Calculated properties

Formula  Space group  System  Functional  Remark  Substitution energy [eV]
ordered Ge0.5Si0.5S2  I-4  B_Ge, 1/5 substitution  DFT-PBE  -  1.36
Zn3SSeTe  P3m1  Cl_S (site 2 of 2), 1/6 substitution  r2SCAN+rVV10  doubtful: it includes the strain energy of another functional's geometry  1.44
WMoS2Se2  P-6m2  Ta_W, 1/4 substitution  vdW-DF-cx  doubtful: it includes the strain energy of another functional's geometry  -0.59
Nb2CP MAX phase  -  B_C, 1/8 substitution  DFT (r2SCAN)  -  -0.23
matlockite-type BiOI  -  Ti_Bi, 1/8 substitution  PBE+D3(BJ)  -  -2.01
MgBi  P-6m2  In substituting for Bi, under +1% of biaxial strain in the (0001) plane, 1 in 18  DFT-PBE  doubtful: it includes the strain energy of another functional's geometry  -0.24
LiBiPb2O6  R3  Ta_Pb (site 2 of 2), 1/6 substitution  SevenNet-0 (machine-learned potential)  -  -7.13
Hf2GeSiTe2  P-4m2  Ta_Hf, 1/8 substitution  DFT-PBEsol  -  1.32
AlB2P3  P3m1  Zn_Al, 1/4 substitution  rSCAN  doubtful: it includes the strain energy of another functional's geometry  0.41
Bi2Sb2Se3Te3  P-1  P_Se (3-fold site), 1/9 substitution  PET-OMAD-S (machine-learned potential)  -  1.03
RbCu4S3  P4/mmm  Se_S (8-fold site), 1/12 substitution  DFT (r2SCAN)  doubtful: it includes the strain energy of another functional's geometry  0.18
ordered Sn0.75Ge0.25O2  Immm  Sb_Sn (site 2 of 2), 1/6 substitution  revPBE  doubtful: it includes the strain energy of another functional's geometry  1.30